First-principles data

hexagonal diamond Si (P63/mmc) | DFT-PBE | crystal density 2.275 g/cc | mean distance to the closest neighbouring atom 2.366 angstrom | a 3.855 angstrom | unit cell dimension c 6.371 angstrom | average nearest-neighbor distance at the 4-coordinate Si site 2.370 angstrom [experiment: a = 3.8, c = 6.28 Å (δ-Si, α-La type, decompressed from β-Si); Si (Fd-3m): density = 2.33 g/cm³ (bulk)]